Computed values

crystal  space group  system  lab value  functional  remark  result
TiN(111), with a full layer of O in the places of the next N, and H on one O in three  -  Cl atom (bonded to Zr; accepting an H bond from O; one of 4 alike) of intact adsorbed ZrCl4, coverage 1.08 per nm²  -  RPBE ΔSCF on r²SCAN+rVV10 geometries  not checked against measurements; an idealized termination  Cl 2p3/2 binding energy shift relative to Cl bonded to Zr in gas-phase ZrCl4 (work function of the adsorbate-free surface added) -4.02 eV
ligand substitution [Ru(H2PO4)(H2O)5]²⁺ + H2PO4⁻ ⇄ [Ru(H2PO4)2(H2O)4]⁺ + H2O in aqueous medium  -  ligand, in any protonation state: phosphate  -  ωB97M-V/SMD//B3LYP-D4 with 12 explicit outer waters  this method missed its lab check; the method's mean absolute error on like measurements is 1.8 log units  log10 of the association constant at 25 °C 2.3; standard Gibbs free energy change for the reaction at 25 °C -13.0 kJ/mol
amorphous Ga-Zn oxide (Ga:Zn = 1:1)  -  Ga atom (neighbours O at 1.83, 1.85 and 1.87 Å; nearest metal Zn at 2.88 Å; 1.8 Å from the defect) with the most spin in its sphere at an O vacancy (charge +1; the missing O was bonded to 1 Ga and 2 Zn; nearest metals Ga at 1.8 Å, Zn at 2.1 Å, Zn at 2.2 Å, Ga at 2.9 Å and Ga at 3.3 Å)  -  r²SCAN  not checked against measurements; a learned potential made the glass; this method's Ga and In couplings were 30 to 70% too small in two measured radicals; the isotropic part lacks core polarization; this form is never the stable one in HSE06  Ga-69 isotropic HFCC 1114 MHz; principal value of A(⁶⁹Ga) with the smallest magnitude 1069 MHz; intermediate-magnitude ⁶⁹Ga A-tensor principal component 1078 MHz; largest-magnitude principal component of the gallium-69 hyperfine interaction 1194 MHz
gas-phase ligand exchange MoH2Cp2 + AlH3 → MoH3Cp + AlH2Cp  -  -  -  transition-state theory with Eckart tunneling on ωB97M-V//ωB97X-D3(BJ)  not checked against measurements; in ωB97M-V at 300 °C it's limited by the products' separation, so only an upper bound; needs a change of spin, so may be far slower  triplet-channel log_10(reaction probability per collision) at 100 °C and p → ∞ -28.5; triplet-channel log_10(reaction probability per collision) at 200 °C and p → ∞ -21.5; triplet-channel log_10(reaction probability per collision) at 300 °C and p → ∞ -17.0; triplet-channel log_10(reaction probability per collision) at 400 °C and p → ∞ -13.8
Si–N scission of a water-solvated silicon nitride cluster (SiF3-NHSiH3) by HF in combination with the H3O⁺ cation  -  microsolvated by 3 additional H2O, c(preassociated etchant) = 1 mol/L, associative path  -  LC-ωPBE-D3(BJ)/SMD//B3LYP-D4  this method missed its lab check; a structure keeps a stray imaginary mode  Gibbs free energy change from the separated reactants to the product complex at 25 °C -65.8 kJ/mol
Ge_Sc defect 4.9 Å beneath the Al/Sc-terminated (111) surface of Al3Sc  -  -  -  rev-vdW-DF2  this method missed its lab check on pure metals  E_sub (Ge replacing Sc, solid Ge and Sc as references) 2.97 eV
α-quartz SiO2  P3_221  Si monovacancy neighboring the H interstitial, charge -2, spin 1/2, about C1 symmetry, nucleus: O with 1 Si at 1.64 Å, with the most spin  -  HSE06  -  spin-up minus spin-down p occupation in the atom's PAW sphere 0.720 electrons
cubic Ta  Im-3m  (320) slab, non-reconstructed, misoriented from the (110) plane  Ta (Im-3m): work function = 4.15 eV (one particular crystal face)  PBEsol  not checked against measurements  work function 4.41 eV
clean ruthenium (0001) surface  -  MoCl5 adsorbed on a full inhibitor layer of butanal (bound by butanal → C4H7O* + ½ H2; 3.8 per nm²), cell footprint 1.57 nm²  -  r²SCAN+rVV10  not checked against measurements; it binds more strongly between the inhibitors; the adsorbed precursor is ionized, so this holds only at about one per cell  adsorption energy of the intact molecule, negative when bound -1.47 eV
one Ni adatom on free-standing monolayer h-BN with a tetravacancy (one N and its three neighbours removed) with O substituted at all 6 rim sites  -  -  -  r²SCAN+rVV10  not checked against measurements  through-plane migration barrier across the sheet from the landing site 0.53 eV
non-crystalline Ga-Zn oxide of metal composition Ga:Zn = 1:5  -  O atom (bonded to 4 Zn; 3.65 Å from the defect) at interstitial H (charge -1; as a hydroxyl; nearest metals Zn at 2.5 Å, Zn at 2.5 Å, Zn at 2.6 Å, Zn at 2.6 Å and Zn at 3.1 Å)  -  r²SCAN  such values missed their lab check; a learned potential made the glass; metals trap two of the electrons, and in HSE06 such forms are almost never as stable as charge +1; includes a lasting rearrangement of the glass  C_Q(¹⁷O) 1.84 MHz; EFG tensor asymmetry 0.82
Ir(111), with a quarter layer of O in fcc hollows (2×2)  -  F atom (bonded to C; one of 6 alike) of intact adsorbed hexafluoroacetylacetone (enol), coverage 0.98 per nm²  -  PBEsol ΔSCF on r²SCAN+rVV10 geometries  its lab check passed, but had no case like this; a bond of the surface opens  binding energy of the F 1s photoemission line (zero at the Fermi level, calibrated using one measured line) 686.80 eV
unsupported 8-cation-layer (100) slab cleaved from ferroelectric o-Hf0.5Zr0.5O2 (Pca21)  -  polar axis: c, ordering: alternate Hf and Zr planes, adsorbate loading per face: 2 H2O per 26 Å²  -  r²SCAN+rVV10  not checked against measurements  energy above the monoclinic bulk (space group P21/c), with H2O referenced to the free molecule at 0 K 25.1 meV per cation; bulk energy difference ΔE, parent phase minus monoclinic (P21/c) phase 38.7 meV per cation
amorphous InGaZnO4  -  O atom (bonded to 2 In and 2 Zn at 1.96 to 2.42 Å), no defects, quench #3  -  r²SCAN with semicore states  such values missed their lab check; a learned potential made the glass  C_Q(¹⁷O) 3.11 MHz
gas-phase dissociative ionization e⁻ + SnH3(tBu) → SnH2(tBu) + H⁺ + 2 e⁻  -  -  -  PBE0-D3(BJ)//ωB97X-D3(BJ)  not checked against measurements  E_th (thermochemical, 0 K) 16.71 eV
Si0.5Ge0.5(100), with OH on each dimer's Si and H on its Ge, on alternate sides of the row  -  reaction Ge-H* + aniline → Ge-NHPh* + H2, 1.22 nm² slab cell, gas phase at 10 Pa  -  transition-state theory on rev-vdW-DF2//r²SCAN+rVV10  this method missed its lab check on sticking probabilities; one random arrangement of the alloy; with estimated vibrations  log10 k_fwd (k_fwd in s⁻¹, adsorbed reactant) at 250 °C -3.4